First-principles data

Within DFT (r2SCAN), Ti2NbVO8 in Pmmm, No. 47 is found to have an E_form of -3.05 eV/atom. Within hybrid DFT (HSE06), Sc2AuTl in P4/mmm, No. 123 is found to have an E_form of -0.60 eV/atom. tetragonal strontium hafnium oxide was studied in DFT-LDA, where its E_form equals -3.72 eV/atom. Experiment gives SrHfO3 (monoclinic) a formation enthalpy of -1827 kJ/mol, or -3.787 eV/atom. HgZnSSe in R3m, No. 160 was studied in DFT (r2SCAN) (remark: doubtful: it includes the strain energy of another functional's geometry), where its E_form equals -0.53 eV/atom.